Simulation summary

Compound & Space group & System & Theory & Remark & Result \\
\hline
monoclinic ordered Ga$_{0.125}$Al$_{0.875}$N & Cm, monoclinic & selenium substituting for nitrogen, ordered alloy, site 4b, coordination 3 Al + 1 Ga, mean host bond length 1.90 Å, optimal growth conditions for incorporation on this site, μ(Se) = -1.11 eV and μ(N) = -1.03 eV with respect to the elements & r2SCAN with HSE06 band edges & a lower state may be missing; not converged with the cell's size; not checked against measurements & formation energy at the VBM for charge state +1 1.12 eV; defect formation energy at mid-gap 3.74 eV \\
ferroelectric SrBi$_{2}$Ta$_{2}$O$_{9}$ & - & barium substituting for bismuth, dopant-favourable growth limit, (Δμ_Ba, Δμ_Bi) = (-5.52, -1.56) eV with respect to the elements & r2SCAN with HSE06 band edges & not converged with the cell's size; not checked against measurements & formation energy at the VBM for charge state +3 -1.49 eV; formation energy at the VBM for charge state +1 0.37 eV; formation energy at the VBM for charge state -1 2.22 eV \\
B20 RuSi & - & interstitial silver atom, chemical potentials referenced to the elemental phases & HSE06 & an unsure finite-size correction; a lower state may be missing; the guest may have taken a host atom's site; not checked against measurements & formation energy at the VBM for charge state +1 6.85 eV \\
rhombohedral Bi2Se3 & R-3m & Au on Bi's site, in the growth that favours it most, with chemical potentials relative to the elements of -0.18 eV for Au and -1.09 eV for Bi & r2SCAN+rVV10 with HSE06 band edges & not checked against measurements & formation energy at the VBM for charge state +4 1.44 eV; formation energy at the VBM for charge state +2 0.74 eV; formation energy at the VBM for charge state +1 1.13 eV; formation energy at the VBM for charge state 0 1.18 eV; formation energy at the VBM for charge state -1 1.64 eV; formation energy at the VBM for charge state -2 1.71 eV \\